Q: What does MACE-MPA-0 (machine-learned potential) give for a neutral Zn vacancy (site 1 of 3) in Zn3Al2O6 (space group R3m) (supercell size: 44 atoms, reference: pure elements)?
A: The ΔEf is 4.69 eV.

Task: estimate the r2SCAN+D3(BJ) result for a neutral Ag interstitial in NaAg2SbBr6 (space group R3) (30-atom cell, from the pure elements).
Answer: ΔEf 1.71 eV